First-principles data

compound	space group	theory	result
tetragonal Rb2SrCl4	I-42d, #122	HSE06	calculated smallest valence-to-conduction band separation at the same k-point 6.29 eV
rhombohedral CaMo6Se2S6	R-3, #148	r²SCAN	formation energy from the elements -0.9 eV atom⁻¹
cubic double perovskite Ba2BiSbO6	-	r²SCAN	formation energy from the elements -2.2 eV atom⁻¹
hexagonal CsAlF4	P-62m, #189	r²SCAN	formation energy from the elements -3.7 eV atom⁻¹